Calculated properties

PBE+U predicts that GdFeCo3B (P6/mmm) has a formation energy from the elements of -0.29 eV/atom.
DFT-PBE predicts that zinc-blende cadmium telluride has a computed bandgap of 0.66 eV. Experiment gives it a band gap of 1.45 eV (298 K).
DFT (LDA) predicts that NbSbTe₄ (P6̄m2) (-1.2% strain applied along the [11̄00] axis) has an average volume per atom of 27.0 Å3/atom.
MACE-MPA-0 (machine-learned potential) gives Ir₃O₈ (Cmmm) a polycrystalline shear modulus in the Voigt-Reuss-Hill approximation of 95.30 GPa, a Young's modulus (Voigt–Reuss–Hill average) of 252.8 GPa, a Poisson's ratio (Hill) of 0.326, a vL (polycrystal) of 6.303 km s⁻¹, a S-wave velocity of the polycrystalline material of 3.201 km s⁻¹ and a Debye temperature derived from elastic moduli of 474.1 K.